Simulation summary

At the HSE06 on r2SCAN geometries level, an O atom (bonded to 1 Ga and 3 Zn; to 1 Ga and 2 Zn without the defect; 2.50 Å from the defect) at interstitial H (charge -1; as H on metal; nearest metals In at 1.9 Å, Zn at 2.1 Å, Ga at 2.1 Å, Zn at 2.3 Å and In at 3.1 Å) in InGaZnO$_{4}$ in the amorphous state (remark: such values missed their lab check; a learned potential made the glass; usually not the lowest form at this charge) shows a C_Q (e²qQ/h) of ¹⁷O of 3.98 MHz.